DFT results

| Compound | Symmetry | Case | Method | Remark | Result |
|---|---|---|---|---|---|
| EI fragmentation pathway GaS + e⁻ → Ga⁺ + S + 2e⁻ (gas phase) | - | - | B2GP-PLYP-D3(BJ)//ωB97X-D3(BJ) | not checked against measurements | thermochemical threshold energy at 0 K 9.51 eV |
| the transition state of the gas-phase oxidative addition Rh(C2H4)Cp + CH3CH2I → Rh(C2H4)(C2H5)CpI | - | singlet path | ωB97X-D3(BJ) | - | C-I distance (breaking bond) 2.40 Å; C-I Mayer bond order (breaking bond) 0.67; Rh-C distance (forming bond) 2.59 Å; Rh-C Mayer bond order (forming bond) 0.28; Rh-I distance (forming bond) 2.65 Å; Rh-I Mayer bond order (forming bond) 0.58 |
| CBr2 + Cl⁻ channel of DEA to gaseous CClBr2 | - | - | B2GP-PLYP-D3(BJ)//ωB97X-D3(BJ) | not checked against measurements | thermochemical threshold energy at 0 K -0.53 eV |
| gaseous GeHI3 | - | name: triiodogermane | r2SCAN-D4//ωB97X-D3(BJ) | not checked against measurements; probably a little low, as the bonds to iodine come out too short | vertical electron affinity 1.23 eV; anion vertical detachment energy 2.90 eV |
| hydroxylated monoclinic ZrO2(-111), with 4.5 bridging OH per nm² | - | Zr atom (in C7H12NOZr; bonded to O, N and 5 C, and to 2 O of the surface) of the adsorbed product of the step O-Zr(C5H5)(NMe2)2* + H2O → O-Zr(C5H5)(NMe2)(OH)* + HNMe2 (earlier: ZrCp(NMe2)3 binds at O-H and loses NMe2 as HNMe2), coverage 0.75 per nm² | r2SCAN+rVV10 | the product may have lower forms | bond length Zr-O 2.13 Å; bond length Zr-N 2.21 Å; shortest bond length Zr-C 2.57 Å; longest bond length Zr-C 2.60 Å; shortest bond length Zr-O (to the surface) 1.93 Å; longest bond length Zr-O (to the surface) 2.19 Å |
| one N atom on free-standing graphene with a six-atom hole (one ring) whose 6 rim atoms are replaced by N | - | - | RPBE-D3(0) on r2SCAN+rVV10 geometries | barely checked against measurements | binding energy (at its deepest site, against the free atom, positive if bound) 2.08 eV; energy relative to ½ N2 (at its deepest site) 2.95 eV; energy relative to an adatom on the pristine sheet (at its deepest site) -1.43 eV |
| amorphous SiO2 on amorphous InGaZnO4 (model 2) | - | added F atom (bonded to 1 Ga at 1.95 Å and 1 In at 2.14 Å with an angle of 144°; 3.5 Å into the amorphous InGaZnO4 from the interface) at an O vacancy with added 2 F (charge 0; 2.0 Å into the amorphous InGaZnO4 from the interface) in a stack | r2SCAN ΔSCF on HSE06 geometries | atoms' shifts narrowly missed their lab check; one small model of the interface | core-level F 1s binding energy (from the valence band maximum of amorphous InGaZnO4, calibrated to one measured line) 682.60 eV |
| surface reaction CH2CHCHC_ads → CHCHCHC_ads + H_ads on CoSi(100), Co/Si termination | - | - | harmonic transition-state theory on rev-vdW-DF2 | this method missed its lab check on barriers | log10 of the forward rate constant in s⁻¹ (200 °C) 9.8; log10 of the forward rate constant in s⁻¹ (300 °C) 10.3; log10 of the forward rate constant in s⁻¹ (400 °C) 10.7; log10 of the backward rate constant in s⁻¹ (300 °C, per site at unit coverages) 9.0 |
| Sn on Se's site in free-standing monolayer SnSe (puckered) | - | - | dielectric-dependent range-separated hybrid r2SCAN | one charge is never the lowest in HSE06 (negative U); a charge is only barely stable; such values missed their lab check | transition level above valence band (+1/0) 0.59 eV; transition level below conduction band (+1/0) 1.60 eV; transition level relative to the vacuum level (+1/0) -4.49 eV |
| wurtzite ZnO | P63mc | Zn-site Mg paired with a Zn-site vacancy, charge 0, spin 1, about C1 symmetry, nucleus: Zn with 4 O at 1.94 to 2.01 Å, 2.01 Å from the atom with the most spin | r2SCAN on HSE06 geometries | - | quadrupole coupling eQVzz/h of ⁶⁷Zn 13.8 MHz; net spin on the atom (in its Voronoi cell) 0.011 electrons |
| Ir(111), with a quarter layer of O in fcc hollows (2×2) | - | surface Ir atom (bonded to 9 Ir, and to Si of the adsorbate; 1.2 Å below the adsorbate-free surface's top heavy atom) beside reacted SiH2I2 (split into HISi (on Ir and O), OH (with O from the slab, with no bond to the surface) and I (on Ir)), coverage 0.98 per nm² | RPBE ΔSCF on r2SCAN+rVV10 geometries | its lab check passed, but had no case like this; other products may be lower | core-level Ir 4f7/2 binding energy (from the Fermi level, calibrated to one measured line) 60.65 eV; core-level Ir 4f7/2 binding-energy shift (relative to the substrate's own line) -0.16 eV |
| gaseous WS | - | name: tungsten monosulfide | B2GP-PLYP-D3(BJ)//ωB97X-D3(BJ) | not checked against measurements; includes a large, rough spin-orbit shift; a ground state's spin is unsure; spin-contaminated | vertical ionization energy 7.54 eV; adiabatic ionization energy 7.52 eV |